Computed values

1. polar Pca2_1 Hf₀.₅Zr₀.₅O₂(001) slab between the (110) faces of two tungsten electrodes shorted together, 8 cation planes thick, ordered alloy, bcc W strained to fit the film, abrupt single-domain model, polarization counted from cubic fluorite, with Al in place of all the outermost cations and 1/2 O removed for each outermost cation at its top interface, polarized away from the top interface, at the interface that the polarization points toward: r²SCAN+rVV10 (remark: not checked against measurements) areal density of O(film)–W(electrode) contacts 8.8 per nm², closest O(film)···W(electrode) contact 2.01 Å, average length of interfacial contacts between O atoms of the film and W atoms of the electrode 2.08 Å, areal density of Zr(film)–W(electrode) contacts 15.1 per nm², closest Zr(film)···W(electrode) contact 2.84 Å, average length of interfacial contacts between Zr atoms of the film and W atoms of the electrode 3.28 Å
2. (001)-oriented polar orthorhombic HfO₂ (space group Pca2_1) between short-circuited tungsten-terminated WN(0001) electrodes, 8 cation planes thick, NiAs-type WN strained to fit the film, abrupt single-domain model, polarization counted from cubic fluorite, at the interface that the polarization points away from: r²SCAN+rVV10 (remark: not checked against measurements; the electrode is strained by up to 6.7%) areal density of O(film)–W(electrode) contacts 22.9 per nm², closest O(film)···W(electrode) contact 2.09 Å, average length of interfacial contacts between O atoms of the film and W atoms of the electrode 2.20 Å, areal density of Hf(film)–W(electrode) contacts 26.7 per nm², closest Hf(film)···W(electrode) contact 2.92 Å, average length of interfacial contacts between Hf atoms of the film and W atoms of the electrode 3.36 Å